r²SCAN+SOC gives SrCaPt6Ga4 [P6/mmm] a ΔE_mix vs. P6/mmm SrPt3Ga2 and P6/mmm CaPt3Ga2 of 1.027 meV per atom.